amorphous In-Zn mixed oxide with a molar In-to-Zn ratio of 1:2, Zn atom (bonded to 4 O; 3.69 Å from the defect) at an O vacancy (charge +2; the missing O was bonded to 2 In and 2 Zn; nearest metals Zn at 2.3 Å, Zn at 2.3 Å, In at 2.7 Å, In at 3.0 Å and Zn at 3.0 Å) / HSE06 on r2SCAN geometries (remark: such values missed their lab check; a learned potential made the glass) / zinc-67 quadrupolar coupling C_Q 14.9 MHz